Calculated properties

Compound, Symmetry, Case, Method, Result
Ag₆Si₂O₇, "P2/c, no. 13", +1.5% [010] uniaxial strain, PET-MAD-S 1.6 (machine-learned potential), strain energy 0.499 meV atom⁻¹; uniaxial tensile stress (negative in compression) 0.728 GPa
Mo₁₀B₄AsP, "I422, no. 97", -2% [100] uniaxial strain, HSE06, mean atomic volume 12.3 Å3/atom
MgHgZnTe₃, "Imm2, no. 44", "+3.6% shear, axes [010] and [001]", PBEsol, calculated smallest valence-to-conduction band gap at the same k-point 0.620 eV
Sb₂Ir₂O₇, "Fd3̄m, no. 227", -, PBEsol, reflectance at 589 nm 20.09 %; real part of the complex refractive index at 589 nm 2.002; extinction coefficient κ (λ = 589 nm) 1.005; real part of the complex refractive index at 193 nm 1.848; extinction coefficient κ (λ = 193 nm) 1.915
Si5GeC4, Imm2, +2% uniaxial strain along [100], LDA+SOC, electronic DOS in a window of about ±0.2 eV centered on the Fermi energy 0.074 states/eV per atom
AgIn3Sb3, I4mm, -, PBEsol, electronic DOS in a window of about ±0.2 eV centered on the Fermi energy 0.484 states/eV per atom
Fe2PdAl2B2, Cmmm, -, r2SCAN, magnetic moment per atom 0.40 Bohr magnetons per atom
Cu2AgAsSeS3, Cm, -, mBEEF, strong optical absorption onset E_onset at 10 μm⁻¹ 0.878 eV; reflectance at 589 nm 27.80 %; real part of the complex refractive index at 589 nm 2.946; extinction coefficient κ (λ = 589 nm) 0.866; real part of the complex refractive index at 193 nm 2.320; extinction coefficient κ (λ = 193 nm) 1.246
Ag₂CuAlSe₄, "I4̄, no. 82", +3.6% [001] uniaxial strain, PBEsol+DMFT, largest persistent d-electron local moment in the paramagnet 0.024 μ_B; largest instantaneous d-shell moment m_inst 0.401 μ_B; ratio of the quasiparticle effective mass to the band mass 1.004
BaSn₂Te₃, "P3̄m1, no. 164", "P3m1 ordering, 33% unlike pairs", WC, calculated energy band gap 0.59 eV
La₆SbBi₅, "C2/m, no. 12", -, PBEsol, E_form -1.10 eV atom⁻¹
La₃LuSc₂O₉, "P3m1, no. 156", -, MACE-MPA-0 (machine-learned potential), mean atomic volume 14.2 Å3/atom